Q: What does r²SCAN+rVV10//rev-vdW-DF2 give for the reaction CH3CH(CH2)CH3* → CH3CH(CH)CH3* + H* on Al/Ni-terminated NiAl(110) (remark: not checked against measurements)?
A: The reaction energy (each species adsorbed separately) is 0.16 eV.